Simulation summary

| formula | space group | theory | result |
|---|---|---|---|
| LaNi4Sb2 | P42/mnm | DFT-r2SCAN | elastic constant (C11) 149 GPa; elastic constant (C12) 92.8 GPa; elastic constant (C13) 104 GPa; elastic constant (C33) 184 GPa; elastic constant (C44) 60.5 GPa; elastic constant (C66) 63.6 GPa |
| C11H5N3O4 | P-1 | r2SCAN+rVV10 | nearest neighbours (C–H) 1.08 Å; nearest neighbours (C–N) 1.16 Å; nearest neighbours (O–N) 1.23 Å; nearest neighbours (C–O) 1.34 Å; nearest neighbours (C–C) 1.37 Å |
| K2BePo2 | Ibam | r2SCAN+rVV10 | hole mass (along c) 1.3 m_e; hole mass (along b) 3.0 m_e; hole mass (along a) 3.2 m_e |
| C$_{16}$H$_{16}$N$_{2}$O$_{2}$ | P$\bar{1}$ | r2SCAN+rVV10 | hole mass (at 11° from b) 2.6 m_e; hole mass (at 7° from c) 3.5 m_e; hole mass (at 8° from the normal to the bc plane) 10 m_e |
| Cs$_{2}$RbSnSb$_{2}$ | Ibam | DFT-HSE06 | computed band gap with spin-orbit coupling 0.00 eV |
| LaCr4Al8 | I4/mmm | DFT-r2SCAN | shear modulus 81.5 GPa; Young's modulus 189 GPa; Poisson ratio 0.16; density 4.27 g/cm³; hydrostatic bulk modulus 92.5 GPa; universal anisotropy index 0.10 |
| Hf$_{2}$NbRh | P4/mmm | DFT-r2SCAN | resistivity times mean free path along worst axis 17.2 ×10⁻¹⁶ Ω m² |
| TaNbVW | F$\bar{4}$3m | DFT-r2SCAN | states at the Fermi level per eV per atom of its element (Ta 5d) 0.66; states at the Fermi level per eV per atom of its element (Nb 4d) 0.68; states at the Fermi level per eV per atom of its element (V 3d) 0.97; states at the Fermi level per eV per atom of its element (W 5d) 0.46 |
| Ba$_{4}$Ga(CN$_{2}$)N$_{3}$ | P2$_{1}$/c | DFT-r2SCAN | electron density of states mass 2.0 m_e; effective density of conduction states at 300 K 7.4e+19 per cm³; distance to the next conduction band 0.03 eV; hole mass 1.8 m_e; hole density of states mass 2.3 m_e; effective density of valence states at 300 K 8.9e+19 per cm³ |
| V$_{3}$O$_{4}$F$_{2}$ | P$\bar{1}$ | r2SCAN+U | bulk modulus 182 GPa |
| CaEuCu2Sb2 | P-3m1 | DFT-r2SCAN | interband ε2 (3 eV) 10; interband ε2 (5 eV) 7.2 |
| La$_{4}$ZrSn$_{3}$ | I4/mcm | DFT-r2SCAN | electrons per atom (filled shells, Sn 5s) 1.3; band centre from the Fermi level (filled shells, Sn 5s) -7.31 eV; electrons per atom (filled shells, Sn 5p) 2.9; band centre from the Fermi level (filled shells, Sn 5p) -2.00 eV |